DFT results

hybrid DFT (HSE06) run on wurtzite GaN (P63mc), Si on Ga's site next to a vacancy of Ga, net spin 1 μB at charge +1 and 2 μB at charge 0 (remark: the spin is unsure; may be a broken-symmetry spin state; the carrier changes its orbital on the way; from an extrapolated curve; such barriers missed their lab check, and real ones can be far lower) finished: classical activation energy for hole capture at charge 0, from the CC diagram = 0.05 eV